Simulation summary

orthorhombic perovskite BaPbO3
functional: r2SCAN + spin-orbit coupling
remark: The undoped crystal's own electrons and holes change the coefficient by 10 μV/K or more up to 10¹⁸ per cm³ at 300 K, up to 10²⁰ at 600 K and up to 10²⁰ at 900 K, and the second set's often at heavier doping and lower temperature too. Those values, of which some even have their sign reversed, hang on the gap, and on giving electrons and holes the same relaxation time. r2SCAN usually makes a gap too narrow. HSE06 gives these bands a gap of 0.49 eV
Seebeck coefficient along a at zero doping and T = 300 K: 112 uV/K
Seebeck coefficient along a at zero doping and T = 600 K: 17 uV/K
Seebeck coefficient along a at zero doping and T = 900 K: -31 uV/K
intrinsic Seebeck coefficient along the b axis at 300 K: -400 uV/K
intrinsic Seebeck coefficient along the b axis at 600 K: -126 uV/K
intrinsic Seebeck coefficient along the b axis at 900 K: -94 uV/K

Pr2NCl3 (space group Ibam), holes
functional: HSE06 hybrid DFT
Seebeck coefficient S at T = 900 K and doping concentration 1e+18 cm⁻³: 811 uV/K
Seebeck coefficient S at T = 900 K and doping concentration 1e+19 cm⁻³: 613 uV/K
Seebeck coefficient S at T = 900 K and doping concentration 1e+20 cm⁻³: 414 uV/K
Seebeck coefficient S at T = 900 K and doping concentration 1e+21 cm⁻³: 215 uV/K

C2H3AgN4 (space group C2/c), holes
functional: HSE06 + spin-orbit coupling
Seebeck coefficient S at T = 300 K and doping concentration 1e+18 cm⁻³: 724 uV/K
Seebeck coefficient S at T = 300 K and doping concentration 1e+19 cm⁻³: 525 uV/K
Seebeck coefficient S at T = 300 K and doping concentration 1e+20 cm⁻³: 327 uV/K
Seebeck coefficient S at T = 300 K and doping concentration 1e+21 cm⁻³: 127 uV/K

monoclinic Cu2MgSiSe3S (space group Cm, No. 8), T = 300 K
functional: r2SCAN meta-GGA
phonon frequency below which 50% of the heat is carried for a grain size of 100 nm: 44 cm-1
phonon frequency below which 90% of the heat is carried for a grain size of 100 nm: 106 cm-1